Calculations on Cu4NaS4 [#164] with r2SCAN yield a ΔH_f of -0.50 eV atom⁻¹.